First-principles data

Calculations on monoclinic lanthanum gallium aluminum oxide (La2GaAlO6) (P2_1/c, monoclinic) with DFT (r2SCAN) yield a mean atomic volume of 11.3 Å³ per atom.
Calculations on orthorhombic calcium titanium fluoride (Ca2TiF6) (Immm, orthorhombic) with DFT (r2SCAN) yield a mean atomic volume of 12.7 Å³ per atom.